Computed values

With rev-vdW-DF2, we obtain for CO₂ adsorbed on Rh(211) with a precoverage of 5.6 CO nm⁻² (A = 1.07 nm²) a r_max(O–C), adsorbate-internal bonds of 1.18 Å.